compound, space group, functional, incompressibility [GPa], lab value
Sb₂Te₃, Pnma, r²SCAN+rVV10, 24, Sb2Te3 (R-3m): bulk modulus 44.8 GPa (single crystal)